Within MACE-MPA-0 (machine-learned potential), TiZr₂O₆ [Immm, #71] (under 3 GPa pressure) (remark: without LO-TO splitting) is found to have a top zone-centre optical mode of 642 cm-1.
HgZn₅Se₃Te₃ [P3m1, #156] was studied in PBEsol (remark: without LO-TO splitting), where its top zone-centre optical mode equals 231 cm-1.